We ran r2SCAN+D3(BJ) on C2H18HgN2O12S2 [P-1] (at 1 GPa) and found that its theoretical Eg is 4.01 eV.
When Ta8Co2AlGa [P422] (-3% biaxial strain in the (001) plane) is calculated with HSE06 hybrid DFT, the theoretical Eg is 0.00 eV.
When MnZrF6 (manganese hexafluorozirconate) [R-3] is calculated with mBEEF, the theoretical Eg is 3.69 eV.
When BaCo3O4 (barium cobalt oxide) [Cmmm] is calculated with EV93, the theoretical Eg is 0.00 eV.
When C7H7NO3S [P-1] is calculated with evGW0@r2SCAN, the theoretical Eg is 4.93 eV.
We ran DFT (PBEsol) on CuAg3Au3In3 [P3m1] (on the lattice of CuNi3Au3In3) and found that its theoretical Eg is 0.00 eV.
When NaIn3Sb2Te2 [P-4m2] (on the lattice of AgIn3Sb2Te2) is calculated with B3LYP, the theoretical Eg is 1.39 eV.
We ran HSE06 hybrid DFT on Zr4Fe2Pt2SbAs3 [C2] (-1.5% biaxial strain in the (100) plane) and found that its theoretical Eg is 1.55 eV.